Computed values

Formula & Space group & System & measured & Method & Remark & Result \\
\hline
monoclinic AgScCa$_2$S$_4$ & P2/m, No. 10 & +2.4% axial strain in the [100] direction & - & PBEsol & - & calculated electronic band gap 0.3 eV \\
Ru4PtRh3Co6 & Pm & - & - & PBEsol & - & V/N 13 Å³/atom \\
monoclinic Ge$_6$Se$_5$Te & C2/m, No. 12 & -0.5% axial strain in the [010] direction & - & r2SCAN & - & V/N 24 Å³/atom \\
rhombohedral Se & R$\bar{3}$m, No. 166 & at 8 GPa & Se (hexagonal-rhombohedral (grey, metallic), P3121) at ambient pressure: density = 4.82 g/cm³ & r²SCAN+D3(BJ) & - & lattice parameter along the a axis 3.211 Å; length of lattice vector c 14.48 Å; density ρ 6.084 g/cm3; average nearest-neighbor distance 2.152 Å; minimum first-shell coordination distance d$_{min}$ of Se 2.152 Å; d$_{max}$ from Se to its first coordination shell 2.152 Å \\
triclinic C$_{24}$H$_{16}$F$_4$I$_2$N$_2$ & P$\bar{1}$, No. 2 & -1.2% axial strain in the [010] direction & - & r²SCAN+D3(BJ) & doubtful: the cells may differ in a second way, such as a distortion that only some of them made, so their differences needn't come from the stated change & hole effective mass m$_h$* harmonically averaged over directions 4.529 m_0 \\
monoclinic C$_4$H$_7$BrINTe$_2$ & Cc, No. 9 & - & - & r2SCAN & - & V/N 17 Å³/atom \\
trigonal Pt$_2$RhCu$_5$ & P3m1, No. 156 & - & - & r2SCAN & - & calculated electronic band gap 0.0 eV \\
orthorhombic GaPt$_3$Y$_4$ & Pmm2, No. 25 & (001) plane strained biaxially by +2% & - & HSE06 & - & calculated electronic band gap 0.0 eV \\
hexagonal URb$_2$F$_6$ & P$\bar{6}$2m, No. 189 & - & - & PBEsol & - & stiffness matrix element C44 15.05 GPa; maximum site-projected spin moment 1.672 Bohr magnetons; Poisson's ratio from the Hill-averaged bulk and shear moduli 0.312; longitudinal wave speed c$_L$ in a polycrystal 3.572 km/s; polycrystalline shear wave velocity 1.867 km/s; Debye temperature from elastic constants 244.0 K \\
trigonal In$_2$B$_4$PSb$_5$ & P3m1, No. 156 & (0001) plane strained biaxially by +1.5%, remaining dimensions unchanged & - & HSE06 & - & DOS within ~0.4 eV of E$_F$ 0.268 states/eV per atom \\
MgCdZnS3 & P63mc & - & - & HSE12 & - & CBM effective mass 0.21 m_0 \\
rhombohedral La$_2$Te$_2$S & R$\bar{3}$m, No. 166 & - & - & HSE06+D3 & - & calculated minimum direct band gap 1.900 eV \\